Computed values

Within GGA-PBE, Ni1 Si4 Ti1 Zr2 [Pm] (-3% (100) biaxial strain) is found to have a lattice parameter a of 5.340 angstrom, a lattice parameter b of 3.644 angstrom, a c of 6.263 angstrom, a mass per unit volume of 5.493 g/cc, an average nearest-neighbor distance ⟨d_NN⟩ of 2.498 angstrom and a shortest Ni–neighbor distance in the first coordination shell of 2.424 angstrom.